First-principles data

Calculations on an ordered monolayer of the aminosilane C11H19NSi (O-H* + R-SiMe2(NMe2) → O-SiMe2R* + HNMe2, R = benzyl) on α-quartz SiO2(0001) with a surface concentration of geminal silanols of 9.7 × 10¹⁴ cm⁻² with r2SCAN+rVV10 on rev-vdW-DF2 geometries (remark: not checked against measurements; a small difference, which magnifies errors) yield an energy change per molecule added on taking the packing density from 1.95 to 2.44 per nm² (negative if energy is released) of -1.1 eV and an energy change per molecule added on taking the packing density from 2.44 to 3.25 per nm² (negative if energy is released) of 0.7 eV.